DFT results

Task: estimate the r2SCAN meta-GGA result for Ag₃Zn₂F₈ (space group C2/m).
Answer: elastic constant (C11) 74.2 GPa, elastic constant (C12) 52.6 GPa, elastic constant (C13) 25.1 GPa, elastic constant (C22) 115 GPa, elastic constant (C23) 26.5 GPa and elastic constant (C33) 35.7 GPa

Q: What does r2SCAN meta-GGA give for W2Ru5SiB2 (space group P4/mbm)?
A: The elastic constant (C11) is 568 GPa, the elastic constant (C12) is 231 GPa, the elastic constant (C13) is 187 GPa, the elastic constant (C33) is 648 GPa, the elastic constant (C44) is 204 GPa and the elastic constant (C66) is 156 GPa.

Q: What does r2SCAN+U give for CoNb₂O₆ (space group Pbcn)?
A: The elastic constant (C44) is 73.4 GPa, the elastic constant (C55) is 88.8 GPa and the elastic constant (C66) is 67.7 GPa.

Task: estimate the r2SCAN+U result for Fe₃O₂F₄ (space group C2/m).
Answer: elastic constant (C44) 58.4 GPa, elastic constant (C55) 46.8 GPa, elastic constant (C66) 24.4 GPa, elastic constant (C15) 5.8 GPa, elastic constant (C25) 1.3 GPa and elastic constant (C35) 4.9 GPa

Q: What does r2SCAN meta-GGA give for Mg2Zn (space group P-62m)?
A: The elastic constant (C11) is 105 GPa, the elastic constant (C12) is 25.4 GPa, the elastic constant (C13) is 32.0 GPa, the elastic constant (C33) is 71.5 GPa and the elastic constant (C44) is 30.9 GPa.

Q: What does r2SCAN+rVV10 give for Te₂SeO₇ (space group Pmn2₁)?
A: The elastic constant (C44) is 31.7 GPa, the elastic constant (C55) is 22.7 GPa and the elastic constant (C66) is 24.4 GPa.

Q: What does r2SCAN meta-GGA give for BiScO₃ (space group R3m)?
A: The elastic constant (C11) is 187 GPa, the elastic constant (C12) is 82.7 GPa, the elastic constant (C13) is 41.6 GPa, the elastic constant (C33) is 133 GPa, the elastic constant (C44) is 28.4 GPa and the elastic constant (C14) is -6.8 GPa.

Q: What does r2SCAN+rVV10 give for PtIn₂Bi₂Se₂ (space group C2/m)?
A: The elastic constant (C46) is -5.6 GPa.

Q: What does r2SCAN meta-GGA give for La₃Cu₂Zn₂Si₄ (space group Immm)?
A: The elastic constant (C44) is 67.8 GPa, the elastic constant (C55) is 78.1 GPa and the elastic constant (C66) is 64.9 GPa.

Task: estimate the r2SCAN meta-GGA result for BaAu₂GaGe (space group P4/nmm).
Answer: elastic constant (C11) 121 GPa, elastic constant (C12) 36.3 GPa, elastic constant (C13) 59.4 GPa, elastic constant (C33) 103 GPa, elastic constant (C44) 37.0 GPa and elastic constant (C66) 18.6 GPa

Task: estimate the r2SCAN meta-GGA result for Na₂Ho₂B₂TeO₁₀ (space group P2₁/c).
Answer: elastic constant (C46) 3.0 GPa

Task: estimate the r2SCAN meta-GGA result for Na₅H₇Se₄O₁₈ (space group P1̄).
Answer: elastic constant (C45) 3.3 GPa, elastic constant (C46) 1.9 GPa and elastic constant (C56) -2.4 GPa

Task: estimate the r2SCAN meta-GGA result for Sc₃AlC₃ (space group Pmma).
Answer: elastic constant (C11) 162 GPa, elastic constant (C12) 44.9 GPa, elastic constant (C13) 63.4 GPa, elastic constant (C22) 204 GPa, elastic constant (C23) 57.7 GPa and elastic constant (C33) 235 GPa

Task: estimate the r2SCAN+U result for MnO(SeO₄) (space group C2/c).
Answer: elastic constant (C44) 43.3 GPa, elastic constant (C55) 91.8 GPa, elastic constant (C66) 41.5 GPa, elastic constant (C15) 7.3 GPa, elastic constant (C25) 26.1 GPa and elastic constant (C35) -24.1 GPa

Task: estimate the r2SCAN meta-GGA result for Ba₄GeN₄ (space group P1̄).
Answer: elastic constant (C24) 1.2 GPa, elastic constant (C25) 0.0 GPa, elastic constant (C26) -2.1 GPa, elastic constant (C34) 2.9 GPa, elastic constant (C35) -10.7 GPa and elastic constant (C36) -3.8 GPa

Q: What does r2SCAN meta-GGA give for TiWAs₄ (space group Cm)?
A: The elastic constant (C44) is 121 GPa, the elastic constant (C55) is 95.5 GPa, the elastic constant (C66) is 89.4 GPa, the elastic constant (C15) is 3.9 GPa, the elastic constant (C25) is 15.5 GPa and the elastic constant (C35) is -10.0 GPa.

Task: estimate the r2SCAN meta-GGA result for LiCu3TiSe4 (space group P-43m).
Answer: elastic constant (C11) 83.1 GPa, elastic constant (C12) 32.0 GPa and elastic constant (C44) 20.2 GPa

Q: What does r2SCAN meta-GGA give for GdPtGe (space group Pnma)?
A: The elastic constant (C11) is 177 GPa, the elastic constant (C12) is 69.7 GPa, the elastic constant (C13) is 80.0 GPa, the elastic constant (C22) is 223 GPa, the elastic constant (C23) is 120 GPa and the elastic constant (C33) is 207 GPa.

Task: estimate the r2SCAN meta-GGA result for ZrTi₂Ni₂Pd₂As₄ (space group Pm).
Answer: elastic constant (C11) 194 GPa, elastic constant (C12) 104 GPa, elastic constant (C13) 97.3 GPa, elastic constant (C22) 204 GPa, elastic constant (C23) 113 GPa and elastic constant (C33) 265 GPa

Task: estimate the r2SCAN meta-GGA result for Y₃Ag₃SbS₈ (space group R3̄m).
Answer: elastic constant (C11) 121 GPa, elastic constant (C12) 46.6 GPa, elastic constant (C13) 40.3 GPa, elastic constant (C33) 71.2 GPa, elastic constant (C44) 8.1 GPa and elastic constant (C14) 2.4 GPa

Task: estimate the r2SCAN+rVV10 result for C13H9BF2N2S (space group Cc).
Answer: elastic constant (C46) 2.0 GPa

Q: What does r2SCAN+rVV10 give for Ba₂GaSbO (space group P2₁/m)?
A: The elastic constant (C11) is 61.8 GPa, the elastic constant (C12) is 18.1 GPa, the elastic constant (C13) is 22.2 GPa, the elastic constant (C22) is 72.9 GPa, the elastic constant (C23) is 35.9 GPa and the elastic constant (C33) is 65.3 GPa.

Task: estimate the r2SCAN meta-GGA result for La₂RuN₃ (space group Immm).
Answer: elastic constant (C44) 92.7 GPa, elastic constant (C55) 72.3 GPa and elastic constant (C66) 66.6 GPa

Q: What does r2SCAN+U give for BaCo(SeO₄)₂ (space group R3̄)?
A: The elastic constant (C15) is -1.0 GPa.